Within r²SCAN+rVV10, SrY2Se3 (space group P-3m1) is found to have an average partial charge on strontium by Bader partitioning of 1.43 e, an average partial charge on yttrium by Bader partitioning of 1.70 e and an average partial charge on selenium by Bader partitioning of -1.61 e.

Within r2SCAN, MgIn (space group Cm) is found to have an average partial charge on magnesium by Bader partitioning of 1.36 e and an average partial charge on indium by Bader partitioning of -1.36 e.